Computed values

DFT (PBE) run on AlPO4 (space group #82), germanium atom occupying an aluminum lattice site (Ge_{Al}), 1 out of 5 (remark: doubtful: it includes the strain energy of another functional's geometry) finished: substitution energy = 6.09 eV
r2SCAN meta-GGA run on zinc-blende GeC finished: lattice constant a = 4.571 Å
PW91 run on Al2NP (space group R3m), (11-20) surface, 6.9 Å film finished: ionization potential = 5.19 eV
LDA+U run on CdCl2-type NiCl2 finished: largest spin moment on one atom = 1.657 μB [experimental value: ordered moment 2.11 μB (CdCl2 type, for Ni)]
DFT (PBE) run on AgAu2(010) surface (space group #71), 10.2 Å thick film finished: calculated band gap = 0.00 eV
DFT-LDA run on SnGePI, 2D form finished: ionization potential = 5.42 eV
DFT-LDA run on TaSSe (space group #186), neutral sulfur monovacancy (V_{S}), 24-atom cell, chemical potentials of the pure elements (remark: doubtful: it includes the strain energy of another functional's geometry) finished: formation energy = 3.10 eV
DFT (PBE) run on KCoO2 (space group #82), neutral cobalt monovacancy (V_{Co}), 32-atom supercell (remark: doubtful: the moment doesn't fit the electron count, so bands are partly filled on this k-mesh) finished: calculated gap between filled and empty levels = 0.000 eV